First-principles data

Formula; Space group; Case; Method; Remark; Static permittivity; measured
RbHSe; #11; -; PBEsol; -; 6.3; -
B3As2Sb; #44; -; r2SCAN; -; 10.2; -
C; #227; under uniaxial strain of +2.4% in the [111] direction; r2SCAN; -; 5.8; unstrained C (diamond, Fd-3m): static permittivity 5.7 (dc)
Th3P4-type Hf3N4; -; uniaxial [110] strain of +3%, laterally clamped; PBEsol; doubtful; 42.3; Hf3N4 (amorphous): static permittivity 30 (film, grown by atomic layer deposition)